Calculated properties

When fcc Ir is calculated with r2SCAN+SOC (remark: not checked against measurements), the Sharvin conductance per unit area through the (001) plane is 1.91 ×10¹⁵ S/m², the Sharvin conductance per unit area through the (110) plane is 1.91 ×10¹⁵ S/m², the Sharvin conductance per unit area through the (111) plane is 1.79 ×10¹⁵ S/m² and the direction-averaged specific Sharvin conductance is 1.90 ×10¹⁵ S/m².

When C in place of one Co atom 2.1 Å below the Al/Co-terminated CoAl(110) surface (C relaxes off the site) is calculated with RPBE on rescaled rev-vdW-DF2 geometries (remark: the same calculation in rev-vdW-DF2 missed its lab check on pure metals), the substitutional defect formation energy E_f (μ_C from gas-phase CH₄ minus 2 H₂, μ_Co from the ferromagnetic elemental solid) is 3.87 eV and the energy of segregation from the corresponding site 4.1 Å deep to this site (negative if favorable) is -1.67 eV.

We ran rev-vdW-DF2//r2SCAN+rVV10 on AlMe2Cl adsorbed on fluorinated rutile TiO2(110), with 5.2 terminal F and 5.2 bridging F per nm² (coverage 0.87 per nm², intact) (remark: not checked against measurements; the gap nearly closes, so it's sensitive to the cell and method; depends on the slab's thickness; the surface is metastable, as it has a lower form; at best metastable, as a reacted form is lower in r2SCAN+rVV10) and found that its ΔE_ads relative to ½ [Al(CH3)2Cl]2(g) is -0.41 eV.

We ran LAK on r2SCAN geometries on an In atom (bonded to 6 O; 3.37 Å from the defect) at an O vacancy (charge +2; the missing O was bonded to 1 In, 1 Ga and 1 Zn; nearest metals In at 2.1 Å, Ga at 2.3 Å, Zn at 2.4 Å, In at 3.0 Å and In at 3.4 Å) in InGaZnO₄ in the amorphous phase (remark: such values missed their lab check, which had only other elements; a learned potential made the glass) and found that its ¹¹⁵In nuclear quadrupole coupling constant (C_Q) is -205 MHz.

We ran scalar-relativistic r2SCAN on a single gas-phase pair of neutral Tc and Os atoms (lowest electronic state found, interaction energy divided by the bare nuclear Coulomb repulsion) (remark: not checked against measurements; r2SCAN's free Tc atom has a configuration that isn't the lowest in CCSD(T); lacks spin-orbit coupling, which matters here) and found that its screening function at an interatomic distance of 1.1 Å is 0.00319, its screening function at an interatomic distance of 1.2 Å is 0.00204, its screening function at an interatomic distance of 1.3 Å is 0.00126, its screening function at an interatomic distance of 1.4 Å is 0.000731, its screening function at an interatomic distance of 1.5 Å is 0.000377 and its screening function at an interatomic distance of 1.6 Å is 0.000147.

When an O vacancy near the interface of Al2O3 on Ge(001) (3.4 Å into the amorphous Al2O3 from interface 2, the lower (001) face of Ge against Al2O3, at a site bonded to 3 Al, Fermi level at the VBM of Ge, against O2 molecules) is calculated with HSE06 (remark: one site in one model; includes a wider rearrangement of the stack; not converged with the cell's size; not checked against measurements), the ΔH_f (q = +1) is 5.58 eV.

We ran HSE06-D3(BJ)//r2SCAN+rVV10 on the reaction O-H* + Ru(cymene)(chd) → O-Ru(chd)(cymene·H)* (Ru(cymene)(chd) = (1,3-cyclohexadiene)(p-cymene)ruthenium) at a full inhibitor layer of bis(dimethylamino)dimethylsilane (bound by SiMe2(NMe2)2 + H* → SiC4H12N* + C2H7N; 2.1 per nm²), less one molecule per cell, on amorphous SiO₂ surface bearing 4.1 OH groups per nm² (1.45 nm² periodic slab model) (remark: not checked against measurements; one patch of a glass that a learned potential made; the reference layer relaxed to a lower form; the slab has a lower form) and found that its apparent activation energy relative to the separated reactants is 1.13 eV, its activation barrier relative to the adsorbed state is 2.16 eV, its change in transition-state energy due to the inhibitor (inhibited − uninhibited, most favorable site on each) is 0.77 eV and its adsorbed-product state energy with respect to the isolated reactants is 0.35 eV.

When AlH(CH₃)₂F* dissociation to AlH(CH₃)₂* + F* on the RhAl(110) surface exposing both Al and Rh is calculated with harmonic transition-state theory on r2SCAN+rVV10//rev-vdW-DF2 (remark: the same calculation in rev-vdW-DF2 missed its lab check on barriers; a pose with a barely broken bond is lower), the 200 °C forward rate constant, log10(k/s⁻¹) is 5.1, the 300 °C forward rate constant, log10(k/s⁻¹) is 6.5 and the 400 °C forward rate constant, log10(k/s⁻¹) is 7.5.

When a shorted capacitor of tetragonal (P4mm) PbZr0.5Ti0.5O3 (001) between Al(001) electrodes (17 cation planes thick, ending in (Zr,Ti)O2, ordered alloy, fcc Al strained to fit the film, abrupt single-domain model, planes counted from the interface that the polarization points away from) is calculated with r2SCAN+rVV10 (remark: not checked against measurements), the N(E_F) in cation plane 7 is 0.0054 per eV per cation, the N(E_F) in cation plane 8 is 1.4e-05 per eV per cation, the N(E_F) in cation plane 9 is 0.00013 per eV per cation, the N(E_F) in cation plane 10 is 6.6e-07 per eV per cation, the N(E_F) in cation plane 11 is 1.5e-05 per eV per cation and the N(E_F) in cation plane 12 is 5.3e-06 per eV per cation.

When the gas-phase reaction SiI(CH3)3 → C2H6 + SiICH3 is calculated with ωB97M(2)//PBE0-D3(BJ) (remark: not checked against measurements), the reaction enthalpy at 298 K is 240.9 kJ mol⁻¹.

We ran transition-state theory on rev-vdW-DF2//r2SCAN+rVV10 on the reaction Ru(tmm)(CO)3 → Ru(tmm)(CO)3* (between the inhibitors; Ru(tmm)(CO)3 = tricarbonyl(trimethylenemethane)ruthenium) at a full inhibitor layer of bis(dimethylamino)dimethylsilane (bound by SiMe2(NMe2)2 → SiC6H17N2* + ½ H2; 2.0 per nm²) on clean molybdenum (110) surface (supercell area 1.54 nm², p_gas = 10 Pa) (remark: not checked against measurements; from a constrained structure, not a true saddle; the inhibitors move aside, over an unknown barrier; the top may be a constrained point on the way into the layer; with estimated vibrations) and found that its log10(k/s⁻¹) from the adsorbed state at 250 °C is 10.6.

We ran r2SCAN on a Ga atom (bonded to 5 O; 3.09 Å from the defect) at an O vacancy holding one H (charge -1; as H on metal; the missing O was bonded to 1 In and 2 Ga; nearest metals Ga at 1.7 Å, In at 1.8 Å, Ga at 2.3 Å, Ga at 3.2 Å and Ga at 3.3 Å) in amorphous In-Ga-Zn oxide (In:Ga:Zn = 1:4:1) (remark: not checked against measurements; a learned potential made the glass; metals trap two of the electrons, and in HSE06 such forms are almost never as stable as charge +1; without the cell's charged background, about 0.2 eV higher per unit of positive charge; with the core hole its sign may differ) and found that its Ga 1s binding energy shift in the initial-state approximation, relative to the Ga mean in the pristine film is -0.40 eV and its Ga 1s binding energy shift in the initial-state approximation, relative to the same atom without the defect is 0.02 eV.

When the gas-phase dissociation HfCp2(NH2)2 → HfCp(NH2)2 + Cp is calculated with ωB97M-V//ωB97X-D3(BJ) (remark: not checked against measurements), the 0 K bond dissociation energy is 4.03 eV.

We ran r2SCAN+rVV10 on a single Sn adatom on suspended graphene containing a H-passivated divacancy, one H on each of its 4 edge atoms (remark: not checked against measurements) and found that its trans-sheet penetration energy barrier measured from the as-landed position is 2.89 eV.

When HF₂⁻-induced Si–O bond scission in Si(CH₃)₃–OSiH₃ (low-k OSG cluster model) in aqueous solution (with 3 extra explicit water molecules and 1 M etchant, via an associative route) is calculated with ωB97M-V/C-PCM//B3LYP-D4 (remark: this method missed its lab check), the ΔG(separated reactants → reactant complex) at 25 °C is 38.8 kJ mol⁻¹, the Gibbs free energy of the first transition state (Si-F bond formation) relative to the separated reactants at 25 °C is 92.9 kJ mol⁻¹, the Gibbs energy of the addition intermediate at 25 °C measured from the isolated reactants is 82.5 kJ mol⁻¹ and the G(product complex) − G(separated reactants) at 25 °C is 41.9 kJ mol⁻¹.

When gaseous GeCl3Br (name: bromotrichlorogermane) is calculated with ωB97M-V//ωB97X-D3(BJ), the energy of the optimised cation relative to the vertically ionised molecule is -0.57 eV and the energy of the relaxed anion relative to the anion at the neutral geometry is -1.21 eV.

We ran r2SCAN on an O atom (bonded to 1 In, 1 Ga and 2 Zn; 2.63 Å from the defect) at interstitial H (charge +1; as a hydroxyl; nearest metals Ga at 2.5 Å, In at 2.5 Å, In at 2.6 Å, Ga at 2.7 Å and In at 2.8 Å) in amorphous In-Ga-Zn oxide (In:Ga:Zn = 4:2:3) (remark: not checked against measurements; a learned potential made the glass; without the cell's charged background, about 0.2 eV higher per unit of positive charge; with the core hole its sign may differ) and found that its O 1s binding energy shift in the initial-state approximation, relative to the O mean in the pristine film is -0.08 eV and its O 1s binding energy shift in the initial-state approximation, relative to the same atom without the defect is -0.05 eV.

When an ordered alloy with oxygen at a site fraction x = 1/16 on the silicon sublattice of Si (space group Fd-3m) ([111] tensile test of neutral orthorhombic Imm2 Si₁₅O, all but the axial stress relaxed) is calculated with RPBE (remark: the cell distorts with no load, and only one orientation of that was followed), the true stress at 1% elongation is 1.36 GPa, the true stress at 2.5% elongation is 3.28 GPa, the true stress at 5% elongation is 6.32 GPa, the true stress at 7.5% elongation is 9.03 GPa, the true stress at 10% elongation is 11.4 GPa and the true stress at 12.5% elongation is 13.2 GPa.

We ran r2SCAN-D4//ωB97X-D3(BJ) on dissociative electron attachment to gas-phase Co(CO)(NO)(PF₃) producing Co(CO)(NO)⁻ and PF₃ (remark: not checked against measurements) and found that its minimum energy thermochemically required for the reaction at 0 K is 0.12 eV.

We ran r2SCAN+rVV10 on the reaction Si-N + NH3 → Si-NH2 + H-N of one molecule with one Si-N bond in SiN:H (Si-rich, amorphous, H content 13 at.%, model Si₅₂N₅₆H₁₆) (one scissile bond of 1.78 Å, chosen for a low-energy TS, Si under attack linked to 3 N and 1 Si, leaving-group N linked to 3 Si at 103° and 113° to the scissile bond) (remark: barely checked against measurements; the glass is a bond-switching model; probably about 0.2 eV too low, to judge by coupled cluster on molecules) and found that its E(TS) − E(free molecule) − E(empty glass) is 0.00 eV and its reaction barrier measured from the molecule's most stable state beside the bond is 0.96 eV.

When an O atom (bonded to 3 Ga; 1.90 Å from the defect) at interstitial H (charge +1; as a hydroxyl; nearest metals Ga at 2.4 Å, Ga at 2.5 Å, In at 2.7 Å, Ga at 2.8 Å and Ga at 3.0 Å) in a-In-Ga-O (cation ratio In:Ga = 1:5) is calculated with r2SCAN (remark: not checked against measurements; a learned potential made the glass; without the cell's charged background, about 0.2 eV higher per unit of positive charge; with the core hole its sign may differ), the O 1s binding energy shift in the initial-state approximation, relative to the O mean in the pristine film is 0.18 eV and the O 1s binding energy shift in the initial-state approximation, relative to the same atom without the defect is 0.12 eV.

When Zr replacing Ti at the 180° (100) DW in tetragonal-phase PbTiO₃ (a, b lattice-matched to SrTiO₃, defect charge 0 e, position (0.5, 0.5, 0.5) in fractions of the non-polar parent unit cell, 1 defect/145 Å² of domain wall, wall constrained to stay flat while moving) is calculated with LDA on r2SCAN+rVV10 geometries (remark: not checked against measurements; may not be converged with the cell's length), the energy barrier for the domain wall to step through the defect in the easier direction is 0.690 eV, the energy barrier for the domain wall to step through the defect in the harder direction is 0.690 eV, the overall barrier to wall passage through the defect, lower-barrier direction is 0.940 eV, the overall activation energy for the domain wall to cross the defect, harder direction is 0.940 eV and the energy barrier for moving the defect-free domain wall over the same wall area is 0.849 eV.

We ran r2SCAN+rVV10 on Al_4 on clean GaAs(110) (minimum-energy configuration found, non-reacted with the surface) (remark: this method missed its lab check; the flat form isn't level) and found that its binding energy per atom relative to isolated adatoms (positive = bound) is 0.68 eV, its E/atom above the bulk metal is 0.76 eV, its average binding energy per atom of the supported cluster, free-atom reference (positive = bound) is 2.98 eV and its energy required to break up into separate 2- and 2-atom clusters on the surface is 1.57 eV.

We ran r2SCAN + a Boltzmann size-effect model on NiAl₃ (space group Pnma) (single-crystalline, (001) top surface, in-plane current with I ⟂ [100], specularity parameter p = 0 at all surfaces) (remark: not checked against measurements; its bulk resistivity comes from a calculation that missed its lab check) and found that its square-wire resistivity at 295 K and 5 nm linewidth is 34.9 micro-ohm cm, its square-wire resistivity at 295 K and 10 nm linewidth is 23.5 micro-ohm cm and its square-wire resistivity at 295 K and 20 nm linewidth is 17.6 micro-ohm cm.